Calculated properties

Crystal, Symmetry, Case, Method, Result
monoclinic ZnAl2B2ON4, P21, -, r²SCAN, density 3.64 g/cm³; cohesive energy 5.69 eV/atom
triclinic Mo3O5, P-1, -, r2SCAN+U, density 6.40 g/cm³; energy above competing phases 68 meV/atom
monoclinic MnGaB, C2/m, -, r²SCAN, density 6.18 g/cm³; energy above competing phases 99 meV/atom; cohesive energy 4.30 eV/atom; states at Fermi level 0.34 per eV per atom
triclinic ScAlSiO5, P-1, -, r2SCAN+rVV10, density 3.62 g/cm³; energy above competing phases 48 meV/atom; cohesive energy 6.78 eV/atom
rhombohedral Li3C2I, R3m, -, r²SCAN, density 2.50 g/cm³; energy above competing phases 143 meV/atom; cohesive energy 3.92 eV/atom
In7Ge3, P-3, -, PBEsol, density 6.82 g/cm³; states at Fermi level 0.34 per eV per atom
Sr2Cu2IrO5, C2/m, -, r²SCAN, density 7.39 g/cm³; energy above competing phases 88 meV/atom; cohesive energy 4.89 eV/atom; states at Fermi level 0.31 per eV per atom
monoclinic Cu2Hg2SnSe5, C2, -, r2SCAN+rVV10, density 6.87 g/cm³; energy above competing phases 20 meV/atom; cohesive energy 2.96 eV/atom; states at Fermi level 0.01 per eV per atom
tetragonal Lu2RuO6, I4/mmm, -, r²SCAN, density 8.13 g/cm³; energy above competing phases 287 meV/atom; cohesive energy 5.86 eV/atom; states at Fermi level 0.17 per eV per atom
cubic Mg3Co2, P4132, -, revTPSS, density 4.16 g/cm³; states at Fermi level 0.47 per eV per atom
NiCuAg3, Pbcm, -, r²SCAN, density 10.00 g/cm³; energy above competing phases 25 meV/atom; cohesive energy 3.41 eV/atom; states at Fermi level 0.49 per eV per atom
orthorhombic YV5Co3, Pmm2, -, r²SCAN, density 6.77 g/cm³; energy above competing phases 37 meV/atom; cohesive energy 4.74 eV/atom; states at Fermi level 0.58 per eV per atom
hexagonal Sr3ZrO5, P-6m2, -, r²SCAN, density 4.89 g/cm³; energy above competing phases 262 meV/atom; cohesive energy 5.86 eV/atom
La3ScO6, Pm, no spin, r2SCAN+U, density 6.23 g/cm³
hexagonal Ti2Ta3Nb4WS16, P-6m2, -, r2SCAN+rVV10, density 6.03 g/cm³; cohesive energy 5.97 eV/atom; states at Fermi level 0.233 per eV per atom
Fe2CoB2, P4/mbm, -, r²SCAN, density 7.39 g/cm³; energy above competing phases 25 meV/atom; cohesive energy 5.51 eV/atom; states at Fermi level 0.51 per eV per atom